Simulation summary

NiCo3Si4 [R3]
functional: GGA-PBEsol
volume: 10.7 A^3/atom

AuTbY2Zn2 [#164]
functional: MACE-MPA-0 (machine-learned potential)
B0: 64 GPa

Na2O6SiTe [#146]
functional: SevenNet-0 (machine-learned potential)
remark: without LO-TO splitting
ω_max(Γ): 700 cm-1

As2CdMgNa2 [#115]
functional: GGA-PBEsol
B0: 36 GPa

RbBr [P63/mmc]
functional: HSE06
calculated energy gap: 5.11 eV
observed: RbBr (rocksalt, Fm-3m): band gap = 7.4 eV

ordered Mg0.8Zn0.2S [#87]
functional: r²SCAN+D3(BJ)
remark: without LO-TO splitting
ω_max(Γ): 310 cm-1

MgO3V [#63], -3% strain applied along the [001] axis
functional: PBEsol+DMFT
calculated energy gap: 1.52 eV

S5SeSn3 [#157], (0001) biaxial strain, ε = +1.5%
functional: HSE06+D3(BJ)
calculated energy gap: 1.86 eV

AgCu3Ta6 [#38]
functional: r²SCAN
crystal density: 14.31 g/cc
nearest-neighbor distance averaged over all atoms: 2.720 Å
lattice parameter a: 4.651 Å
unit-cell parameter b: 4.651 Å
unit cell dimension c: 14.85 Å
average distance from the Cu site to its 14 nearest neighbors: 2.902 Å

BaRhO6I [P312]
functional: GGA-PBEsol
B0: 99 GPa

ordered Hg0.75Zn0.25Se [#121]
functional: HSE06
calculated energy gap: 0.37 eV

IrIn6 [P4/mmm], +3% biaxial strain in the (110) plane, other dimensions held
functional: OFR2
calculated energy gap: 0.00 eV

CsHF [C2/m], +1.5% uniaxial strain along [100], other dimensions held
functional: r²SCAN
remark: doubtful
strain-induced change in total energy: 0.663 meV atom⁻¹
σ (uniaxial, tension positive): 0.583 GPa

Tl2CdPbBr6 [R3], on the lattice of Tl2SrPbBr6
functional: r²SCAN
lowest zone-center optical phonon frequency (negative if imaginary): 21.90 cm-1
one-third of the trace of the high-frequency dielectric tensor: 4.077
isotropically averaged refractive index n(λ → ∞): 2.019

LaYPd2 [P4/mmm]
functional: r²SCAN
in-plane ρλ product: 9.602 10⁻¹⁶ Ω m²
(ρλ)_c: 11.48 10⁻¹⁶ Ω m²

Ag2ScSi2 [#139]
functional: HISS
lowest zone-center optical phonon frequency (negative if imaginary): 82.28 cm-1

In2Ga2N3Sb [Pm]
functional: GGA-PBEsol
calculated energy gap: 0.00 eV

Rb2TeO3 [P321], +0.75% biaxial strain in the (0001) plane
functional: r²SCAN-L
strain-induced change in total energy: 0.399 meV atom⁻¹
average in-plane stress (tensile positive): 0.485 GPa

AsBi4GaIn4 [#160], fixed In4GaAsSb4 cell
functional: r²SCAN
nearest-neighbor distance averaged over all atoms: 2.723 Å
average distance from the Bi site to its 4 nearest neighbors: 2.794 Å

AuCuRb2Te2 [#187]
functional: MACE-MPA-0 (machine-learned potential)
B0: 27 GPa

PtW [#51]
functional: r²SCAN
formation energy: -0.24 eV atom⁻¹

As5P3 [P3m1], +1% uniaxial strain along [11-20]
functional: r²SCAN+D3(BJ)
electronic density of states near the Fermi level (within about 0.2 eV): 0.121 states/eV per atom
strain-induced change in total energy: 0.879 meV atom⁻¹
σ (uniaxial, tension positive): 1.200 GPa

NbPt2 [Immm], +3% uniaxial strain along [010], other dimensions held
functional: WC
electronic density of states near the Fermi level (within about 0.2 eV): 0.560 states/eV per atom
Fermi-surface average of vF: 6.110 10⁵ m/s

Ru2SiW [#123]
functional: LDA
electronic density of states near the Fermi level (within about 0.2 eV): 0.569 states/eV per atom
Fermi-surface average of vF: 5.375 10⁵ m/s
Hill-averaged shear modulus GH: 156.6 GPa
Young's modulus E in the Hill approximation: 404.8 GPa
elastic stiffness constant C11: 583.5 GPa
elastic stiffness constant C12: 147.3 GPa